HSE06-D3(BJ)//r²SCAN+rVV10 predicts that the reaction MoCl5 → MoCl4* + Cl* at a full inhibitor layer of FC6H4NH2 (bound by FC6H4NH2 + OH* → C6H5NF* + H2O; 3.6 per nm²) on OH-terminated amorphous Al2O3 (7.2 OH nm⁻²) (supercell area of 1.11 nm²) (remark: not checked against measurements; its electronic state is in doubt; one patch of a glass that a learned potential made; the slab has a lower form) has a reaction energy to the adsorbed products, relative to the separated reactants of -0.42 eV. transition-state theory on rev-vdW-DF2//r²SCAN+rVV10 gives the reaction Ru(EtCp)2 → C14H17Ru* + H* (by C-H scission; Ru(EtCp)2 = bis(ethylcyclopentadienyl)ruthenium) on bare Cu(110) slab (1.08 nm² periodic slab, gas held at 10 Pa) (remark: this method missed its lab check on sticking probabilities; crowded by its periodic images) an Arrhenius parameter Ea for the rate constant from the adsorbed state at 250 °C of 0.84 eV and a log10[k(250 °C)/s⁻¹] for the adsorbed precursor state reacting of 4.4.